Calculated properties

We ran r²SCAN ΔSCF on an In atom (neighbours O at 2.09, 2.09, 2.18, 2.26, 2.28 and 2.32 Å; nearest metal Ga at 3.03 Å; 2.67 Å from the defect) at an O vacancy (charge +2; the missing O was bonded to 2 In and 2 Ga; nearest metals Ga at 2.0 Å, Ga at 2.1 Å, In at 2.6 Å, In at 2.7 Å and In at 3.6 Å) in amorphous indium-gallium oxide (3:1 In:Ga) (remark: not checked against measurements; a learned potential made the glass; without the cell's charged background, about 0.2 eV higher per unit of positive charge) and found that its In 3d binding energy relative to the average for indium in the defect-free film is 0.16 eV. We ran ωB97M-V/SMD//B3LYP-D4 on Si-H bond cleavage in Si(SiH3)(SnH3)(OH)-H (a cluster model of SiGeSn) by F⁻ in aqueous solution (3 extra explicit H2O, [etchant] = 1 M, associative pathway) (remark: this method missed its lab check) and found that its ΔE‡_elec(gas) contribution to ΔG‡ (25 °C) is -63.0 kJ/mol, its implicit-solvent correction to the activation free energy at 25 °C is 92.5 kJ/mol, its zero-point correction to the Gibbs free energy barrier at 25 °C is -2.6 kJ/mol, its thermal contribution to the activation enthalpy (excluding zero-point energy) at 25 °C is -4.7 kJ/mol and its entropic barrier −TΔS‡ at 25 °C is 65.9 kJ/mol. When the reaction Al(CH3)2Cl* → Al(CH3)2* + Cl* on Al-terminated RuAl(100) precovered with 1.9 dmbd per nm² (1.61 nm² cell, dmbd: 2,3-dimethylbutadiene) is calculated with harmonic transition-state theory on r²SCAN+rVV10//rev-vdW-DF2 (remark: the same calculation in rev-vdW-DF2 missed its lab check on clean surfaces' barriers; the barrier may be too high, as the path starts above the reactants' lowest state; the saddle has no imaginary mode on a rigid slab; may be too fast, as any rise to the separated fragments isn't counted), the log10 of the forward rate constant in s⁻¹ at 200 °C is 3.5, the log10 of the forward rate constant in s⁻¹ at 300 °C is 5.2, the log10 of the forward rate constant in s⁻¹ at 400 °C is 6.4 and the decadic logarithm of the reactive sticking coefficient at 300 °C in the absence of blocking by the layer is 0.0. When diffusion of the pair of substitutional S and a vacancy on Al sites along the coincidence interface of Al3Sc(111) with Ru(0001) (commensurate 3:13 supercell, rotated 16.1°, with Ru strained 2.7%/2.7%) is calculated with DFT-PBEsol (remark: the same calculation in r2SCAN missed its lab check; an idealized interface), the E_seg relative to the same defect in bulk Al3Sc (negative = bound) is -0.81 eV. When Mn impurity in Ni3Si (#221) (element-rich limits at μi = μi(pure element) or where a vacancy formation energy reaches zero, other compounds neglected) is calculated with optB86b-vdW on r²SCAN geometries (remark: not checked against measurements), the Q_int (equilibrium, Ni-rich, from the most stable site) is 4.25 eV and the Q_int (equilibrium, Si-rich, from the most stable site) is 4.43 eV. When lithium on the gallium site paired with lithium on the gallium site in beta-Ga2O3 (#12) (charge -1, spin 1/2, on the Ga site with 4 O at a mean 1.84 Å and the Ga site with 4 O at a mean 1.84 Å, about C2 symmetry, nucleus: O with 2 Ga at 1.84 to 1.94 Å and 1 Li at 1.91 Å, with the most spin, mean of 2 alike) is calculated with r²SCAN on HSE06 geometries (remark: in a test radical the isotropic part was over 25% off the all-electron value), the isotropic ¹⁷O HFCC is -108 MHz and the ¹⁷O anisotropic hfi parameter (A∥ − a)/2 is -77.0 MHz. We ran DFT (r2SCAN) on a Zn atom (bonded to 4 O at 1.91 to 2.00 Å) in amorphous In-Zn oxide (In:Zn = 1:2) (defect-free, quenched sample 7) (remark: such values missed their lab check; a learned potential made the glass) and found that its ⁶⁷Zn quadrupolar coupling constant C_Q is 20.9 MHz and its EFG asymmetry parameter η is 0.54. When an O atom (bonded to 1 In and 2 Ga; 2.57 Å from the defect) at an O vacancy holding one H (charge -1; as H on metal; the missing O was bonded to 2 In and 2 Ga; nearest metals In at 1.6 Å, In at 2.0 Å, Ga at 2.2 Å, Ga at 3.0 Å and Ga at 3.3 Å) in amorphous indium-gallium oxide (2:1 In:Ga) is calculated with DFT (r2SCAN) (remark: not checked against measurements; a learned potential made the glass; it may ionize in a larger cell; metals trap two of the electrons, and in HSE06 such forms are almost never as stable as charge +1; includes a lasting rearrangement of the glass; without the cell's charged background, about 0.2 eV higher per unit of positive charge; with the core hole its sign may differ), the O 1s BE shift (initial state only) vs. mean O BE of the defect-free film is -0.27 eV and the defect-induced initial-state shift in the O 1s binding energy of the same atom is -0.34 eV. We ran a mean-field microkinetic model on rev-vdW-DF2 (worse than guessing on published processes) on the thermal ALD cycle IrH(PF3)4 / purge / H2O2 / purge for Ir on Ir(111) (doses: 10 Pa for 2 s then 100 Pa for 10 s, with 5 s purges) (remark: this model missed its lab check; self-limited growth; not yet steady) and found that its net Ir deposition per ALD cycle at 300 °C is 2.0 atoms/nm². When interstitial magnesium in AlN (charge state q = 0) is calculated with DFT (r2SCAN), the on-site IFC of Mg (softest axis) is 12.5 eV/Å², the on-site force constant of Mg along the intermediate principal axis is 13.4 eV/Å² and the on-site force constant of Mg along the stiffest direction is 19.1 eV/Å². When an Al atom (bonded to 4 O at 1.68 to 1.87 Å; 3.0 Å from the defect's centre; 1.9 Å into the amorphous Al2O3 from the interface) at an O vacancy with added S (charge +6; 0.9 Å into the amorphous InGaZnO4 from the interface) in a stack of amorphous Al2O3 on amorphous InGaZnO4 is calculated with PBEsol ΔSCF on HSE06 geometries (remark: atoms' shifts narrowly missed their lab check; one small model of the interface; includes a wider rearrangement of the stack; an unsure alignment; atoms move off their sites; the frozen core made Al's shifts 12% off in test molecules), the Al 2p core-level shift with respect to the mean binding energy in the interior of a-Al2O3 without the defect is 1.26 eV, the initial-state part of ΔEB(Al 2p) w.r.t. the mean EB of interior sites in amorphous Al2O3 with the defect absent is 1.28 eV and the Al 2p final-state shift, referenced to the mean peak position in the interior of the pristine amorphous Al2O3 is -0.02 eV. We ran r²SCAN + one-dimensional multiphonon theory with HSE06 coupling on chlorine on the carbon site paired with a silicon vacancy in 4H-SiC (#186) (at the h site of C and the k site of Si, spin moment 1 μB in charge state 0 and 0 μB in charge state -1) (remark: from an extrapolated curve; other routes probably dominate; such values missed their lab check badly, and real capture can be far faster) and found that its direct NMP hole capture cross section, 300 K, charge state -1 is 3.1e-21 cm².